compound, system, theory, e²qQ/h for ⁶⁹Ga [MHz], Voronoi atomic spin population ρ [electrons]
monoclinic Ga₂O₃, "Zn(Ga)-Al(Ga) associate, charge 0, spin 1/2, on the Ga site with 4 O at a mean 1.84 Å and the Ga site with 6 O at a mean 2.00 Å, about C1 symmetry, nucleus: Ga with 4 O at 1.83 to 1.86 Å, 3.22 Å from the atom with the most spin", DD-PBE0 on HSE06 geometries, 18.6, -0.003
wurtzite GaN, "V(N)-Mn(Ga) associate, charge +3, spin 2, about Cs symmetry, nucleus: Ga with 4 N at 1.93 to 1.99 Å, 3.12 Å from the atom with the most spin, mean of 2 alike", r2SCAN on HSE06 geometries, 13.6, 0.011